{"formula": "Si₂N₂O", "sg": "Cmc2₁, no. 36", "case": "C(N), N↑ − N↓ equivalent to 1 μB at q = 0 and 0 μB at q = -1", "xc": "r2SCAN", "mass-weighted atomic displacement between the relaxed 0 and -1 charge states [amu^½ Å]": 1.20, "peak atomic displacement for the 0/-1 charge-state pair [angstrom]": 0.12}
{"formula": "Ta", "sg": "Im3̄m, no. 229", "case": "randomly distributed substitutional Ag on Ta sites, 12.0 defects per 100 lattice sites, static lattice, directionally averaged", "xc": "r2SCAN + Kubo-Greenwood on PBEsol geometries", "ρ_res [μΩ·cm]": 60.4, "ratio of residual resistivity ρ0 to defect content [μΩ cm per % of sites]": 5.0}